MgRuAs [P-62m]
functional: PET-MAD-S 1.6 (machine-learned potential)
formation energy: -0.45 eV/atom

Ti3Al [I4/mmm]
functional: r2SCAN
D(E) averaged from about 0.4 eV below to about 0.4 eV above EF: 1.001 states/eV per atom